When TiPt2Al4 (space group R-3m) (-0.75% biaxial strain in the (11-20) plane) is calculated with DFT-PBEsol, the net magnetic moment μ is 0.09 Bohr magnetons per atom.
When tetragonal urea (CH4N2O) (under 2 GPa pressure) is calculated with r2SCAN+rVV10, the effective mass of electrons is 0.74 m_0.